Computed values

| crystal | space group | system | functional | remark | result |
|---|---|---|---|---|---|
| diamond cubic Si | Fd-3m, No. 227 | defect pair of a substitutional selenium dopant and a substitutional tellurium dopant, total spin moment of 1 μB in the +1 charge state and 0 μB in the 0 charge state | DFT-HSE06 | depends on the cell's size; such energies were too low in their lab check | vertical emission energy if radiative (electron capture at charge +1) 0.08 eV; vertical photoionization energy (electron release from charge 0) 0.11 eV; vertical emission energy if radiative (hole capture at charge 0) 1.03 eV; vertical photoionization energy (hole release from charge +1) 1.06 eV |
| anatase TiO2 | I4_1/amd, No. 141 | cobalt atom occupying a titanium lattice site, spin-polarized, total moment 3 μB at charge state +2 and 2 μB at charge state +1, not the lowest-energy structure but a metastable one at charge state +1 | DFT-r2SCAN | the same atoms are lower as another defect; the spin is unsure; such energies were too low in their lab check | vertical emission energy if radiative (electron capture at charge +2) 1.45 eV |